Computed values

With DFT-r2SCAN, we obtain for ordered BaSn0.5Ge1.5 (Fmmm, #69) a nearest neighbours (Ge–Ge) of 2.52 Å, a nearest neighbours (Sn–Ge) of 2.74 Å, a nearest neighbours (Ba–Ge) of 3.49 Å and a nearest neighbours (Ba–Sn) of 3.61 Å.
With DFT-r2SCAN, we obtain for BaMg2Ga (P4/nmm) a nearest neighbours (Mg–Ga) of 2.85 Å and a nearest neighbours (Ba–Ga) of 3.50 Å.
Calculations on CsRb3Zn2H8 (P-3m1) with DFT-r2SCAN yield a nearest neighbours (Zn–H) of 1.63 Å, a nearest neighbours (Rb–H) of 2.66 Å and a nearest neighbours (Cs–H) of 2.98 Å.
With DFT-r2SCAN, we obtain for Ba8PtIn2 (C2/m, #12) a nearest neighbours (Ba–Pt) of 3.14 Å and a nearest neighbours (Ba–In) of 3.56 Å.
With r²SCAN+rVV10, we obtain for Rb5NdO4 (Pmmn, #59) a nearest neighbours (Nd–O) of 2.25 Å and a nearest neighbours (Rb–O) of 2.79 Å.
With r²SCAN+rVV10, we obtain for BaAlBrCl4 (C2/m) a nearest neighbours (Al–Cl) of 2.12 Å and a nearest neighbours (Ba–Br) of 3.09 Å.
With DFT-r2SCAN, we obtain for PdCu3Zn (C2/m, #12) a nearest neighbours (Cu–Cu) of 2.38 Å, a nearest neighbours (Cu–Zn) of 2.50 Å and a nearest neighbours (Pd–Zn) of 2.52 Å.
With DFT-r2SCAN, we obtain for La3PdAg3 (Imm2, #44) a nearest neighbours (Pd–Ag) of 2.68 Å, a nearest neighbours (Ag–Ag) of 2.85 Å, a nearest neighbours (La–Pd) of 2.92 Å and a nearest neighbours (La–Ag) of 3.13 Å.
Calculations on NiSiAsO (P4/nmm) with DFT-r2SCAN yield a nearest neighbours (Si–O) of 1.96 Å and a nearest neighbours (Ni–As) of 2.34 Å.
With DFT-r2SCAN, we obtain for La9Y2Sc (P4/mmm, #123) a nearest neighbours (La–La) of 3.68 Å, a nearest neighbours (La–Sc) of 3.68 Å and a nearest neighbours (La–Y) of 3.73 Å.
Calculations on Sr2BiNiO6 (I4/m, #87) with r²SCAN+U yield a nearest neighbours (Ni–O) of 1.90 Å, a nearest neighbours (Bi–O) of 2.07 Å and a nearest neighbours (Sr–O) of 2.59 Å.
With DFT-r2SCAN, we obtain for Co2Rh9Ir (P4/mmm, #123) a nearest neighbours (Co–Rh) of 2.63 Å, a nearest neighbours (Rh–Rh) of 2.64 Å and a nearest neighbours (Rh–Ir) of 2.68 Å.